DFT results

r2SCAN run on LiTa₆Nb₁₂C₁₅S₆ [P3̄1m, #162] finished: incompressibility = 123 GPa
PBEsol run on Al₂MoO₆ [P4₂/mnm, #136] finished: incompressibility = 223 GPa
r2SCAN+rVV10 run on chalcopyrite ZnSnAs₂ finished: incompressibility = 65 GPa
r2SCAN+U run on Li₂Ni₂Mo₃O₁₂ [C2/c, #15] finished: incompressibility = 60 GPa
r2SCAN run on Cu₈ZnSi [I4/mmm, #139] finished: incompressibility = 149 GPa
r2SCAN run on Ir₃Si₇ [Im3̄m, #229] finished: incompressibility = 206 GPa
r2SCAN+rVV10 run on 2H-WSeS [P6₃mc, #186] finished: incompressibility = 57 GPa
r2SCAN run on CuZn₂Ta₂N₅ [Cmc2₁, #36] finished: incompressibility = 153 GPa